bare Ru(0001) as against amorphous SiO2 with 4.1 × 10¹⁴ OH/cm², initial uptake of tricarbonyl(trimethylenemethane)ruthenium after the inhibitor 1-hexyne (100 Pa; a full layer wherever it stays), precursor at 10 Pa; transition-state theory on optB88-vdW//r2SCAN+rVV10 (no better than guessing on published processes) (remark: r2SCAN+rVV10 missed its lab check on sticking probabilities; first steps on ideal surfaces, not a film's selectivity; one patch of a glass that a learned potential made; the limits are for a further step that takes 1 s or no time; the reference surface relaxed to a lower form; the slab has a lower form; this approach missed its lab check on selectivity; uptake on Ru(0001) may be too low); lower bound on the uptake rate on Ru(0001) relative to that on SiO2 at 250 °C, as log10 -71.3; lower bound on the uptake rate on Ru(0001) relative to that on SiO2 at 350 °C, as log10 -59.7; log10(uptake rate on Ru(0001) / uptake rate on SiO2) at 250 °C, upper limit -69.0; log10(uptake rate on Ru(0001) / uptake rate on SiO2) at 350 °C, upper limit -55.8